{"formula": "fergusonite YNbO4", "case": "N_O (4-fold site), 12.5% N substitution", "xc": "r2SCAN+rVV10", "cell spin magnetic moment [Bohr magnetons]": 1, "highest spin moment of any atom [Bohr magnetons]": 0.538}
{"formula": "Mg3Mn2O5", "sg": "C2/m, No. 12", "case": "Mn_Mg⁰ (site 2 of 2), simulation box of 30 atoms", "xc": "PBEsol", "remark": "not the ground state; doubtful: the moment doesn't fit the electron count, so bands are partly filled on this k-mesh", "cell spin magnetic moment [Bohr magnetons]": 34.86, "highest spin moment of any atom [Bohr magnetons]": 4.415}
{"formula": "Si3CO8", "sg": "C2, No. 5", "case": "H_i⁰, simulation box of 24 atoms", "xc": "PBE+D3(BJ)", "cell spin magnetic moment [Bohr magnetons]": 1, "highest spin moment of any atom [Bohr magnetons]": 0.397}
{"formula": "Sc2InAlO6", "sg": "R3, No. 146", "case": "Ce_Sc (site 1 of 2), substitution level 1/8", "xc": "PBEsol", "cell spin magnetic moment [Bohr magnetons]": 0.925, "highest spin moment of any atom [Bohr magnetons]": 0.786}
{"formula": "Si2N2O", "sg": "Cmc21, No. 36", "case": "H_i⁰, simulation box of 40 atoms", "xc": "PBEsol", "cell spin magnetic moment [Bohr magnetons]": 1}
{"formula": "ScInN2", "sg": "Pmmn, No. 59", "case": "V_In⁰, simulation box of 32 atoms", "xc": "WC", "remark": "doubtful: the moment doesn't fit the electron count, so bands are partly filled on this k-mesh", "cell spin magnetic moment [Bohr magnetons]": 1.75, "highest spin moment of any atom [Bohr magnetons]": 0.149}
{"formula": "Mo4S5Se3", "sg": "P3m1, No. 156", "case": "In_Mo (site 3 of 4), substitution level 1/12", "xc": "vdW-DF", "remark": "doubtful", "cell spin magnetic moment [Bohr magnetons]": 0.276, "highest spin moment of any atom [Bohr magnetons]": 0.089}
{"formula": "MgTiO3", "case": "Mg_Ti⁰ in a sheet, simulation box of 30 atoms", "xc": "r2SCAN", "cell spin magnetic moment [Bohr magnetons]": 2, "highest spin moment of any atom [Bohr magnetons]": 0.304}
{"formula": "CuGaSiO4", "sg": "Cc, No. 9", "case": "Mn_Cu, substitution level 1/6", "xc": "vdW-DF-cx", "remark": "doubtful: the moment doesn't fit the electron count, so bands are partly filled on this k-mesh", "cell spin magnetic moment [Bohr magnetons]": 4.783, "highest spin moment of any atom [Bohr magnetons]": 4.377}
{"formula": "Sr3P4", "sg": "Cc, No. 9", "case": "Si_P (8-fold site), substitution level 1/16", "xc": "PBEsol", "cell spin magnetic moment [Bohr magnetons]": 0.996, "highest spin moment of any atom [Bohr magnetons]": 0.101}
{"formula": "Al3GaO6", "sg": "R3, No. 146", "case": "Zr_Ga, substitution level 1/4", "xc": "PBEsol", "remark": "doubtful: the moment doesn't fit the electron count, so bands are partly filled on this k-mesh", "cell spin magnetic moment [Bohr magnetons]": 0.508, "highest spin moment of any atom [Bohr magnetons]": 0.199}
{"formula": "CoPdSi", "sg": "P-62m, No. 189", "case": "Al_Si (next to 6 Co and 3 Pd), substitution level 1/9", "xc": "PBEsol", "remark": "doubtful", "cell spin magnetic moment [Bohr magnetons]": 4.606}
{"formula": "In3GaAl2N6", "sg": "P1, No. 1", "case": "N_i⁰, simulation box of 24 atoms", "xc": "r2SCAN+D4", "cell spin magnetic moment [Bohr magnetons]": 1, "highest spin moment of any atom [Bohr magnetons]": 0.402}
{"formula": "wurtzite AlAs", "sg": "P63mc", "case": "Ge substituting for Al, 1 in 24", "xc": "r2SCAN0", "remark": "doubtful", "cell spin magnetic moment [Bohr magnetons]": 1}
{"formula": "spherocobaltite (CoCO3)", "case": "Ni_Co, substitution level 1/8", "xc": "PBEsol", "cell spin magnetic moment [Bohr magnetons]": 1, "highest spin moment of any atom [Bohr magnetons]": 2.508}
{"formula": "HfSnO4", "sg": "Pmma, No. 51", "case": "N_O (next to 1 Hf and 1 Sn), 12.5% N substitution", "xc": "PBEsol", "cell spin magnetic moment [Bohr magnetons]": 1, "highest spin moment of any atom [Bohr magnetons]": 0.642}